Y2Ge2O7 (P21/m) / DFT-r2SCAN / net spin moment: 0.0 μ_B/atom
Rb2GeF6 (P-3m1) / DFT-r2SCAN / net spin moment: 0.0 μ_B/atom
HgAu2SiTeS3 (Cm) / r2SCAN+rVV10 / net spin moment: 0.0 μ_B/atom
FePt15Sc16O56 (C2/m) / DFT-r2SCAN (remark: the magnetic order is undecided) / net spin moment: 0.0 μ_B/atom
LaPdCd (P-62m) / DFT-r2SCAN / net spin moment: 0.0 μ_B/atom
Hf6Os7Al16 (Fm-3m) / DFT-PBEsol / net spin moment: 0.0 μ_B/atom
ScRh3As (I4mm) / DFT-r2SCAN / net spin moment: 0.0 μ_B/atom
Au2Bi3Sb (R-3) / r2SCAN+rVV10 / net spin moment: 0.0 μ_B/atom
ScMg5Ga2 (Immm) / r2SCAN+rVV10 / net spin moment: 0.0 μ_B/atom
ordered Mg0.625Hg0.375 (P63/mcm) / DFT-r2SCAN / net spin moment: 0.0 μ_B/atom
langasite-type Ba3Ga3NbSi2O14 / DFT-r2SCAN / net spin moment: 0.0 μ_B/atom
Ti2CuN (P63/mmc) / DFT-r2SCAN / net spin moment: 0.0 μ_B/atom
CeRhSi3 (I4mm) / DFT-r2SCAN / net spin moment: 0.0 μ_B/atom
Ba7Pt5 (C2/m) / r2SCAN+rVV10 / net spin moment: 0.0 μ_B/atom
Mg8Hg7Zn16GeS32 (P-42m) / r2SCANh / net spin moment: 0.0 μ_B/atom
HfTiRe (P4/nmm) / DFT-r2SCAN / net spin moment: 0.0 μ_B/atom